At the r2SCAN+rVV10 level, ZnCr2O2Cl4 in Cm shows a volume of 19.2 Å³ per atom. At the r2SCAN+rVV10 level, MnBaTe$_2$ in P4/nmm shows a volume of 33.8 Å³ per atom.